rhombohedral SnIn2ZnO6 (R3) was studied in r²SCAN+rVV10, where its energy of formation equals -1.84 eV per atom. Within r²SCAN+U, triclinic Ti2CrO5 (P-1) is found to have an energy of formation of -2.97 eV per atom. Within r²SCAN+U, monoclinic nickel metaphosphate (C2/c) is found to have an energy of formation of -2.22 eV per atom. Within DFT (r2SCAN), rhombohedral PdCo2Nb (R-3m) is found to have an energy of formation of -0.12 eV per atom.